Computed values

With ωB97M-V//r2SCAN+rVV10, we obtain for a neutral Sn atom on Si's site in clean Si(001)-(2×1) surface with As as the topmost atomic layer (A = 2.36 nm² per surface cell) (remark: r2SCAN+rVV10 missed its lab check; includes a rearrangement of the surface) an energy change on moving the atom from the ninth to the third layer, beneath a dimer row of 0.35 eV.